Calculated properties

Q: What does HSE06 hybrid DFT give for the (100) surface of MgPt5Al2 (space group I4/mmm) (10.0 Å film)?
A: The density of states within about 0.2 eV of the Fermi level is 0.309 states/eV per atom.

Task: estimate the DFT-LDA result for a (010)-oriented slab of CuGeSiP3 (thickness ≈ 8 Å, indices referred to the ordered cell).
Answer: density of states within about 0.2 eV of the Fermi level 0.252 states/eV per atom

Q: What does HSE06 hybrid DFT give for the (100) surface of TaPd (space group P4/nmm) (9.8 Å film)?
A: The density of states within about 0.2 eV of the Fermi level is 0.796 states/eV per atom.

Task: estimate the DFT-LDA result for a (001)-oriented surface of HfPtPd2 (space group Cmcm) (film 6.9 angstroms in thickness).
Answer: density of states within about 0.2 eV of the Fermi level 0.476 states/eV per atom

Q: What does DFT (PBEsol) give for a (110)-oriented surface of V4Rh5 (space group I4/mmm) (film 11.3 angstroms in thickness)?
A: The density of states within about 0.2 eV of the Fermi level is 1.216 states/eV per atom, the spin polarisation near the Fermi level is 25.89 % and the largest spin moment on one atom is 1.137 μB.

Q: What does r2SCAN meta-GGA give for La2AlSi (space group Pmc2_1)?
A: The density of states within about 0.2 eV of the Fermi level is 0.920 states/eV per atom.

Q: What does r2SCAN+SOC give for Rh3Sn (space group P6_3/mmc)?
A: The density of states within about 0.2 eV of the Fermi level is 0.801 states/eV per atom.

Task: estimate the DFT (PBEsol) result for a (0001)-oriented slab of MgFe6Ge4 (thickness ≈ 13 Å, indices referred to the ordered cell).
Answer: density of states within about 0.2 eV of the Fermi level 0.829 states/eV per atom, spin polarisation near the Fermi level -49.18 % and largest spin moment on one atom 1.934 μB

Q: What does HSE12s give for a (010) film of YPtAg (about 14 Å thick (on the ordered crystal's own axes), with Lu for the outermost Y)?
A: The density of states within about 0.2 eV of the Fermi level is 0.350 states/eV per atom.

Task: estimate the mTASK result for a (10-10)-oriented surface of MgZrAl (space group P-62m) (film 6.8 angstroms in thickness).
Answer: density of states within about 0.2 eV of the Fermi level 0.789 states/eV per atom

Task: estimate the vdW-DF result for a (110)-oriented surface of TiTa8 (space group I4/mmm) (film 13.9 angstroms in thickness).
Answer: density of states within about 0.2 eV of the Fermi level 1.361 states/eV per atom

Task: estimate the r2SCAN meta-GGA result for ZrAu (space group P4/mmm).
Answer: density of states within about 0.2 eV of the Fermi level 1.063 states/eV per atom and mean Fermi velocity 5.258 10⁵ m/s

Q: What does HSE06 hybrid DFT give for a (110)-oriented surface of SrCd2 (space group Imma) (film 8.5 angstroms in thickness)?
A: The density of states within about 0.2 eV of the Fermi level is 0.582 states/eV per atom.

Task: estimate the r2SCAN meta-GGA result for a (100)-oriented slab of RuZn3 (roughly 7 angstroms thick).
Answer: density of states within about 0.2 eV of the Fermi level 0.607 states/eV per atom

Task: estimate the SG4 result for a (100) film of Ti2WB2 (about 9 Å thick (on the ordered crystal's own axes), with Sc for the outermost Ti).
Answer: density of states within about 0.2 eV of the Fermi level 0.626 states/eV per atom

Task: estimate the r2SCAN meta-GGA result for the (10-11) surface of Co3Al4 (space group R-3m) (10.2 Å film).
Answer: density of states within about 0.2 eV of the Fermi level 0.544 states/eV per atom, spin polarisation near the Fermi level -27.81 % and largest spin moment on one atom 1.331 μB